r2SCAN meta-GGA predicts that ZrPtGa (P-62m) (in the unit cell of ZrFeGa) has an average nearest-neighbour interatomic distance of 2.589 Å and an average distance from the Pt site to its first coordination shell of 2.624 Å.
r2SCAN meta-GGA gives HfRhP (Pnma) (+3% biaxial (001) strain at constant perpendicular cell length) an average nearest-neighbour interatomic distance of 2.530 Å, a minimum distance from Rh to its nearest neighbors of 2.441 Å and a maximum first-shell bond length around rhodium of 3.111 Å.
r2SCAN meta-GGA predicts that A15 Mo3Si (Pm-3n) (-4.5% uniaxial strain along [001], other dimensions held) has an average nearest-neighbour interatomic distance of 2.463 Å, a minimum distance from Mo to its nearest neighbors of 2.335 Å and a maximum first-shell bond length around molybdenum of 2.972 Å.
r2SCAN+rVV10 predicts that CaH2S2 (P-3m1) (on the lattice of SrH2S2) has an average nearest-neighbour interatomic distance of 1.665 Å and an average nearest-neighbor distance at the 6-coordinate Ca site of 2.946 Å.
r2SCAN meta-GGA gives As₂S₂Te (I4/mmm) (in the unit cell of Sb₂S₂Te) an average nearest-neighbour interatomic distance of 2.781 Å and an average nearest-neighbor distance at the 4-coordinate As site of 2.536 Å.
DFT (PBEsol) gives LaIn₂ (P6/mmm) (in the unit cell of GdIn₂) an average nearest-neighbour interatomic distance of 3.022 Å and an average nearest-neighbor distance at the 14-coordinate La site of 3.371 Å.
r2SCAN meta-GGA gives ZrNbSi₂Bi₂ (P4mm) (uniaxial ε_[001] = +2.4%, ε⊥ = 0) an average nearest-neighbour interatomic distance of 2.805 Å, a minimum distance from Si to its nearest neighbors of 2.665 Å and a maximum first-shell bond length around silicon of 2.830 Å.
r2SCAN meta-GGA predicts that VCo₃ (P6₃/mmc) (-3% biaxial (10-10) strain at constant perpendicular cell length) has an average nearest-neighbour interatomic distance of 2.368 Å, a minimum distance from V to its nearest neighbors of 2.367 Å and a maximum first-shell bond length around vanadium of 2.445 Å.
r2SCAN meta-GGA predicts that Si2GeSn (P2/m) (+1.5% biaxial strain in the (010) plane, other dimensions held) has an average nearest-neighbour interatomic distance of 2.484 Å, a minimum distance from Ge to its nearest neighbors of 2.446 Å and a maximum first-shell bond length around germanium of 2.583 Å.
r2SCAN+rVV10 gives MoCl4 (C2/m) (remark: doubtful: the cells may be in different spin or electronic states, so their differences needn't come from the stated change) an average nearest-neighbour interatomic distance of 2.344 Å and an average nearest-neighbor distance at the 6-coordinate Mo site of 2.382 Å.
r2SCAN+D3(BJ) predicts that NbSn2S6 (C2/m) (+3% uniaxial strain along [001], other dimensions held) has an average nearest-neighbour interatomic distance of 2.514 Å, a minimum distance from Nb to its nearest neighbors of 2.482 Å and a maximum first-shell bond length around niobium of 2.502 Å.
r2SCAN meta-GGA gives a sheet of TiCl3 (+2% uniaxial strain along a shortest lattice vector) an average nearest-neighbour interatomic distance of 2.410 Å, a vertical distance between the top and bottom atoms of 3.023 Å, a minimum distance from Ti to its nearest neighbors of 2.398 Å, a maximum first-shell bond length around titanium of 2.467 Å and an in-plane lateral strain of -3.225 %.
r2SCAN meta-GGA predicts that Ba₂IrO₄ (I4/mmm) (+1.6% biaxial (100) strain at constant perpendicular cell length) has an average nearest-neighbour interatomic distance of 2.244 Å, a minimum distance from Ir to its nearest neighbors of 2.005 Å and a maximum first-shell bond length around iridium of 2.071 Å.
r2SCAN+rVV10 predicts that BTe (Fmm2) (strained +3.38% in shear between [010] and [100]) has an average nearest-neighbour interatomic distance of 2.005 Å, a minimum distance from Te to its nearest neighbors of 2.300 Å and a maximum first-shell bond length around tellurium of 2.306 Å.
r2SCAN meta-GGA gives D022 niobium trialuminide (strained +2.25% in shear between [100] and [001]) an average nearest-neighbour interatomic distance of 2.709 Å, a minimum distance from Al to its nearest neighbors of 2.706 Å and a maximum first-shell bond length around aluminum of 2.911 Å.
r2SCAN meta-GGA gives Sc₄In₃Se (Cmmm) (in the unit cell of Sc₄In₃Te) an average nearest-neighbour interatomic distance of 2.852 Å and an average nearest-neighbor distance at the 6-coordinate Se site of 2.747 Å.